Simulation summary

[DFT (r2SCAN)] polar orthorhombic (Pca21) Hf0.5Zr0.5O2 with La on 3.12% of the cation sites, Sc on 3.12% of the cation sites and compensating vacancies on 1.56% of the O sites, stress-free, one quasi-random Hf15Zr15LaScO63 cell, lowest unconstrained path found for polarization reversal in 32 formula units (remark: not checked against measurements): energy barrier for polarization reversal = 38.4 meV per formula unit